Pb$_{2}$Pt$_{3}$Se$_{2}$ (space group #166) / r²SCAN / volume 22.6 Å³/atom
CoNbPt$_{2}$ (space group #139) / r²SCAN+rVV10 (remark: the magnetic order is undecided) / net magnetic moment 0.00 μB/atom